DFT results

1. A15 Ta$_{3}$Si (Pm$\bar{3}$n): r2SCAN+rVV10 crystal density 14.43 g/cm³, E$_{hull}$ (compound itself excluded from the hull) 177 meV per atom, E$_{coh}$ per atom 7.77 eV atom⁻¹, DOS at the Fermi level 1.13 per eV per atom; vs experimental value: Ta3Si (PTi3 type, P42/n): density 14.11 g/cm³
2. GaTeCl (Pnnm): r2SCAN+D4 crystal density 4.44 g/cm³, E$_{hull}$ (compound itself excluded from the hull) -54 meV per atom; vs experimental value: GaTeCl (phase not stated): density 4.17 g/cm³
3. Be2VN3 (Cc): r²SCAN crystal density 3.54 g/cm³, E$_{coh}$ per atom 5.51 eV atom⁻¹
4. MgIr$_{4}$ (I4/m): GGA-PBEsol crystal density 18.48 g/cm³, DOS at the Fermi level 0.61 per eV per atom
5. HgCd$_{2}$Br$_{6}$ (C2/m): r2SCAN+rVV10 crystal density 5.75 g/cm³, E$_{hull}$ (compound itself excluded from the hull) 8 meV per atom, E$_{coh}$ per atom 2.24 eV atom⁻¹
6. perovskite potassium magnesium hydride: r2SCAN+rVV10 crystal density 1.75 g/cm³, E$_{hull}$ (compound itself excluded from the hull) -19 meV per atom, E$_{coh}$ per atom 2.33 eV atom⁻¹
7. Al3BS6 (Cm): r²SCAN crystal density 2.59 g/cm³, E$_{coh}$ per atom 4.43 eV atom⁻¹
8. lanthanum sulfide bromide (LaSBr) (P4/nmm): r2SCAN+D4 crystal density 4.76 g/cm³; vs experimental value: LaSBr (CeSI type, orthorhombic, Pbca): density 4.72 g/cm³ (X-ray density)
9. HfRhSb (P6$_{3}$mc): r²SCAN crystal density 11.39 g/cm³, E$_{hull}$ (compound itself excluded from the hull) 220 meV per atom, E$_{coh}$ per atom 5.63 eV atom⁻¹, DOS at the Fermi level 0.10 per eV per atom
10. K$_{2}$BaNb$_{2}$O$_{7}$ (I4/mmm): r²SCAN crystal density 4.81 g/cm³, E$_{hull}$ (compound itself excluded from the hull) -27 meV per atom, E$_{coh}$ per atom 5.92 eV atom⁻¹
11. thorium tritelluride (ThTe$_{3}$) (P2$_{1}$/m): optB88-vdW crystal density 7.08 g/cm³; vs experimental value: density 7.4 g/cm³ (ZrSe3 type, monoclinic, measured density, direct density measurement)
12. CaCu$_{2}$P$_{2}$ (P$\bar{3}$m1): r²SCAN crystal density 4.41 g/cm³, E$_{coh}$ per atom 3.91 eV atom⁻¹, DOS at the Fermi level 0.659 per eV per atom
13. CsAuO (Cmcm): r2SCAN+rVV10 crystal density 6.58 g/cm³, E$_{coh}$ per atom 3.38 eV atom⁻¹; vs experimental value: CsAuO (tetragonal, KAgO type, I-4): density 7.26 g/cm³ (directly measured density)
14. Cu4H (Pm-3m): r²SCAN crystal density 8.72 g/cm³, E$_{coh}$ per atom 3.47 eV atom⁻¹, DOS at the Fermi level 0.236 per eV per atom
15. Li3CaCu2 (P6/mmm): r²SCAN crystal density 2.91 g/cm³, E$_{hull}$ (compound itself excluded from the hull) 87 meV per atom, E$_{coh}$ per atom 2.40 eV atom⁻¹, DOS at the Fermi level 0.39 per eV per atom
16. GaGeP (Pmn2$_{1}$): r²SCAN crystal density 4.55 g/cm³, E$_{hull}$ (compound itself excluded from the hull) 34 meV per atom, E$_{coh}$ per atom 3.68 eV atom⁻¹